## Fm-3m Pt(100)/Fdd2 Ba3P4(110), fit 3
r²SCAN+rVV10 results
remark: this method failed a lab check: work of separation
work of separation: 2.67 J/m²

## Pnma CsPbBr3(010)/F-43m GaAs(110)
r²SCAN+rVV10 results
work of separation: 0.479 J/m²
shortest distance across: 2.55 Å
interface dipole: -0.0434 eV

## P21/m ZrTe3(001)/Pmmn Cu3Sn(001)
r²SCAN+rVV10 results
work of separation: 0.618 J/m²
shortest distance across: 2.81 Å
contact potential: 0.341 eV

## P21/c MoO2(100)/Fd-3m ZnGa2O4(111)
r²SCAN+rVV10 results
shortest distance across: 1.82 Å
interface dipole: 0.0833 eV

## Fm-3m Co2MnGe(110)/Fm-3m Ac(110), fit 2
r²SCAN+rVV10 results
work of separation: 2.13 J/m²
shortest distance across: 2.56 Å
contact potential: 1.89 eV

## Fm-3m Ag(111) on P3121 GeO2(10-11)
r²SCAN+rVV10 with HSE06 band edges results
remark: this method failed a lab check: a barrier's change between two metals on one substrate
electron barrier: 1.77 eV
hole barrier: 3.66 eV

## Fddd RuAl2(001)/P63/mmc GaS(0001)
r²SCAN+rVV10 results
work of separation: 0.478 J/m²
shortest distance across: 2.43 Å
interface dipole: 0.121 eV

## Sn3Zn on amorphous Al2O3
r²SCAN with HSE06 band edges results
remark: a learned potential made the glass; doubtful
hole barrier: 4.28 eV